Simulation summary

According to DFT (PBEsol), MoSn2 in I4/mcm has a density of states within about 0.4 eV of the Fermi level of 0.492 states/eV per atom, a shear modulus (Hill average) of 83.45 GPa, a Young's modulus (Hill average) of 206.4 GPa, an elastic constant C11 of 240.9 GPa, an elastic constant C12 of 61.40 GPa and an elastic constant C13 of 78.30 GPa. According to HSE06 hybrid DFT, Ge4SnSi2C in Pm has a density of states within about 0.4 eV of the Fermi level of 0.145 states/eV per atom and an energy of mixing from Ge4Si3C and Ge4Sn3C in the Pm structure of 94.86 meV/atom. According to r2SCAN+SOC, monoclinic Hf₃Zr₃As₃P₂N in Cm, monoclinic has a density of states within about 0.4 eV of the Fermi level of 0.167 states/eV per atom and an energy of mixing from HfZrAsP and HfZrAsN in the R3m structure of 44.42 meV/atom. At the DFT-LDA level, orthorhombic LuCoC₂ in Amm2, orthorhombic shows a density of states within about 0.4 eV of the Fermi level of 0.425 states/eV per atom.